{"formula": "monoclinic BaY2Si3O10", "sg": "P21/m, #11", "xc": "r2SCAN", "total magnetic moment per atom [Bohr magnetons per atom]": 0.0}
{"formula": "rhombohedral BaSbO3", "sg": "R-3, #148", "xc": "r2SCAN+rVV10", "total magnetic moment per atom [Bohr magnetons per atom]": 0.0}
{"formula": "rhombohedral Cs4MgP2", "sg": "R-3m, #166", "xc": "r2SCAN+rVV10", "total magnetic moment per atom [Bohr magnetons per atom]": 0.0}
{"formula": "monoclinic Mg7H12F2", "sg": "P2/m, #10", "xc": "HSE06", "total magnetic moment per atom [Bohr magnetons per atom]": 0.0}